Computed values

RbLiH2BrCl3 [P1] by HSE06 => energy of mixing ΔE_mix (reference states: RbLiH2Cl4 and RbLiH2Br4, both in space group I222) -5.721 meV/atom